Calculated properties

- Cs3Sm7Te12 [Pmn21]: HSEsol volume 39.1 Å^3/atom